Calculated properties

Formula, Symmetry, System, lab value, Functional, Result
CaF₄₄La₆Zr₆, "R3, rhombohedral", -, -, PBE0, magnetic moment per atom 0.0 μB/atom
FeH₂Ti₂, "I4/mmm, tetragonal", -, -, DFT-PBE, mean atomic volume 10 Å^3/atom
GeMn₂O₆Ru, "R3, rhombohedral", transition: Curie, -, PBE+U linear response, Curie-Weiss temperature from linear response -264 K; magnon band width W_mag (linear-response method) 193 meV; spin-wave stiffness D from linear response 104 meV Å²
AlF3, Cmmm, -, "AlF3 (R-3c): density = 3.07 g/cm³ (288 to 298 K), cohesive energy = 2067.5 kJ/mol (298 K, standard enthalpy of atomisation)", DFT (r2SCAN), crystal density 2.97 g cm⁻³; formation energy with respect to competing phases 17 meV per atom; energy of cohesion 5.41 eV/atom